Calculated properties

H-terminated AlN(0001) apart from the reaction site, reaction H2(g) + C2H5* → H* + C2H6(g) (exchange with a surface group; the molecule's H atom bonds to the surface group's C atom, and the rest of the molecule stays on the surface) at a surface Al atom, 0.75 ML H coverage, H on an adjacent Al, 1.00 nm² surface cell | HSE06-D3(BJ)//r²SCAN+rVV10 (remark: not checked against measurements; a higher saddle may lie on the way) | activation barrier relative to the adsorbed state 0.92 eV | ETS − E(separated reactants) 0.50 eV